{"formula": "Cs₂TiBr₅I", "sg": "I4mm", "case": "-1% biaxial strain in the (110) plane", "xc": "r2SCAN+rVV10", "cell volume per atom [Å³ per atom]": 34.4}
{"formula": "Cd₄Zn₃S₆Se", "sg": "R3m", "case": "at 3 GPa", "xc": "r²SCAN", "cell volume per atom [Å³ per atom]": 22.3}
{"formula": "TaW₅", "sg": "Cmmm", "xc": "vdW-DF3-opt1", "cell volume per atom [Å³ per atom]": 16.0}
{"formula": "MoZn6", "sg": "Fm-3m", "xc": "GGA-PBEsol", "cell volume per atom [Å³ per atom]": 15.6}